Simulation summary

GaRu3NbTi [Amm2], uniaxial strain ∥ [001]: +1.5%; PBEsol; lowest Γ-point phonon frequency excluding acoustic modes (imaginary reported as negative): 121.9 1/cm
Pt5Ta [C2/m], -1.5% (001) biaxial strain; MACE-MPA-0 (machine-learned potential); lowest Γ-point phonon frequency excluding acoustic modes (imaginary reported as negative): 90.12 1/cm